r²SCAN run on missing oxygen atom with 2 added hydrogen atoms near the GaN(0001)/HfO2 interface, a-HfO2/GaN(0001) Ga-face, interface 1, 0.8 Å into the a-HfO2 (remark: one site in one model; includes a wider rearrangement of the stack; a lower structure may be missing; not checked against measurements) finished: binding energy (positive if bound) relative to 2 separate atoms of interstitial H 4.6 Å into the amorphous HfO2 (Fermi level at mid-gap of GaN) = -0.23 eV